Computed values

When Xe (fcc, Fm-3m) at ambient pressure is measured, the band gap is 9.3 eV. DSH predicts that xenon (Im3̄m) (under an applied pressure of 4.5 GPa) has a computed band gap of 9.16 eV.
Stillinger-Weber (force field) gives Cd1 S2 Se3 Zn4 (R3m) a volume of 22.6 Å³/atom.
PET-OMAD-S (machine-learned potential) predicts that Bi1 Ga1 Sn1 (I4mm) has a volume of 25.0 Å³/atom.
r²SCAN predicts that Bi1 La1 O6 Sn2 (R3̄) (+1.5% axial strain in the [112̄0] direction) has a volume of 16.7 Å³/atom.
HISS+SOC predicts that Ca5 Ga4 Sn1 (P4/mmm) has a density of states within about 0.2 eV of the Fermi level of 0.324 states/eV per atom.
PBEsol gives Se2 Tl1 Yb1 (P6₃/mmc) an elastic Debye temperature of 195.3 K.
SG4 gives Al2 Pd5 Y1 (I4/mmm) a volume of 15.4 Å³/atom.
SevenNet-l3i5 (machine-learned potential) gives Ba1 Mg1 Sr2 Te4 (Imma) a transverse speed of sound in a polycrystal of 1.709 km/s and an elastic Debye temperature of 170.7 K.
optB88-vdW gives O1 Sc1 Si1 (R3̄m) an energy of formation of -2.30 eV/atom.
r²SCAN gives Cd1 Cu2 Ge1 Se2 Te2 (P1) a lattice constant a of 5.975 Å, a lattice constant b of 5.987 Å, a lattice constant c of 7.113 Å, a density of 5.835 g/cm³ and a mean distance to the nearest neighbour of 2.490 Å.
PBEsol predicts that Ta8 W1 (I4/mmm) has a density of states within about 0.2 eV of the Fermi level of 1.182 states/eV per atom.
revTPSS gives Ti2Ru (P-3m1) a net moment of 0.33 μB/atom.
PBEsol gives Ag2 Hg1 Pd4 Zn1 (P4/mmm) a density of states within about 0.2 eV of the Fermi level of 0.261 states/eV per atom, a shear modulus (Hill average) of 40.78 GPa, a Young's modulus (Hill average) of 112.4 GPa, an elastic constant C11 of 209.2 GPa, an elastic constant C12 of 101.0 GPa and an elastic constant C13 of 150.4 GPa.
r²SCAN predicts that Cr1 O2 V1 (R3̄m) (constrained to the VMoO₂ lattice) has a computed band gap of 0.00 eV.
BLYP gives ScAuLiAl (F-43m) an energy of formation of -0.71 eV/atom.
rev-vdW-DF2 predicts that Nb2 Se6 Zr1 (C2/m) (remark: doubtful: it includes the strain energy of another functional's geometry) has an energy of formation of -1.00 eV/atom.
r²SCAN predicts that Ag1 Sc1 Zn6 (Cmmm) (P4/mmm configuration) has a density of states within about 0.4 eV of the Fermi level of 0.291 states/eV per atom.
r2SCAN+D3(BJ)-ATM predicts that rubidium iodide (R3m) has a hole mass (harmonic mean over directions) of 1.376 m_e.
r2SCAN+D3(BJ) predicts that C₂₄H₂₂N₂O₄ (P1̄) (under an applied pressure of 1.5 GPa) has a lowest optical phonon at the zone centre (negative if imaginary) of 40.79 cm⁻¹.
HSE06 gives Al5 Nb1 Ti6 (Cmmm) (+2.4% (010) biaxial strain, out-of-plane dimension fixed) a density of states within about 0.4 eV of the Fermi level of 0.562 states/eV per atom, an energy relative to the unstrained cell of 17.06 meV/atom and a mean in-plane stress, positive in tension of 6.598 GPa.
MGGAC predicts that HgSnSe (P21/m) (on the lattice of HgGeSe) has a reflectance at 589 nm of 50.43 %, a refractive index at 589 nm of 3.939, an extinction coefficient at 589 nm of 2.719, a refractive index at 193 nm of 1.023 and an extinction coefficient at 193 nm of 1.889.
r2SCAN+rVV10 gives TiO (P-62m) (+1.5% biaxial strain in the (0001) plane) a density of states within about 0.2 eV of the Fermi level of 0.117 states/eV per atom.
PET-MAD-S 1.6 (machine-learned potential) gives Sn4GeSiC2 (Pm) (at 2 GPa) a volume of 21.6 Å³/atom.
PET-OMat-S (machine-learned potential) predicts that C4 Cr1 Mo1 Si2 (P3m1) has a shear modulus (Hill average) of 78.41 GPa, a Young's modulus (Hill average) of 206.3 GPa, an elastic constant C11 of 306.1 GPa, an elastic constant C12 of 106.5 GPa, an elastic constant C13 of 129.0 GPa and an elastic constant C33 of 344.1 GPa.
HSE06 gives Pd8Sn3 (C2/m) (+4.5% uniaxial strain along [100], other dimensions held) a computed band gap of 0.00 eV.
PBEsol gives Au7 Ni1 (I4/mmm) an elastic constant C33 of 206.3 GPa, an elastic constant C44 of 37.08 GPa, a Poisson's ratio (Hill average) of 0.421, a longitudinal speed of sound in a polycrystal of 3.457 km/s, a transverse speed of sound in a polycrystal of 1.276 km/s and an elastic Debye temperature of 170.3 K.
MACE-MPA-0 (machine-learned potential) gives Ag3 Bi1 O4 (P4̄3m) a lowest optical phonon at the zone centre (negative if imaginary) of 29.35 cm⁻¹.
Measurements on Cu2 S3 Si1 (phase not stated) find a band gap of 2.56 eV. HSE06 predicts that Cu2 S3 Si1 (Cm) has a computed band gap of 0.55 eV.
OFR2 predicts that Ag2 F6 Re1 (P3̄m1) has a mean electron mass of 0.51 m_e.
r²SCAN predicts that F6 Ir1 Zn1 (R3̄) has a density of 6.204 g/cm³, a mean distance to the nearest neighbour of 1.954 Å, a lattice constant a of 4.997 Å, a lattice constant c of 13.80 Å and a mean distance from the Zn site to its 6 nearest neighbours of 2.020 Å.
r²SCAN predicts that Al2 In1 Po4 Tl1 (P4/nbm) has a computed band gap of 0.16 eV.
LDA predicts that Co8 Ga2 In1 Ti2 Zn3 (I4/mmm) has a density of states within about 0.4 eV of the Fermi level of 0.529 states/eV per atom.